Simulation summary

[PBEsol on r2SCAN geometries] Ta on Ru's site in amorphous Ru70Ta30, mean over sites (remark: not checked against measurements; a learned potential made the glass; only 1 site gave a value; sites were chosen for an easy hop of the host's atom): binding energy to a neighbouring Ru vacancy (positive if they attract) = 0.18 eV, barrier to hop into a neighbouring Ru vacancy = 0.36 eV
[PBEsol on r2SCAN geometries] In on Ru's site in amorphous Ru80P20, mean over sites (remark: not checked against measurements; a learned potential made the glass; sites were chosen for an easy hop of the host's atom): binding energy to a neighbouring Ru vacancy (positive if they attract) = 0.55 eV
[PBEsol on r2SCAN geometries] Li on Ru's site in amorphous Ru70Ta30, mean over sites (remark: not checked against measurements; a learned potential made the glass; only 2 sites gave a value; sites were chosen for an easy hop of the host's atom): binding energy to a neighbouring Ru vacancy (positive if they attract) = 0.07 eV, barrier to hop into a neighbouring Ru vacancy = 0.09 eV